## Li2CrW2O8 in P-1, gap: HSE06, wavelength: 207, period: 107, width: 32, height: 161
r2SCAN+U with the gap of HSE06, with independent particles results
refractive index n of the film at 207 nm: 2.21
film extinction coefficient at 207 nm: 1.27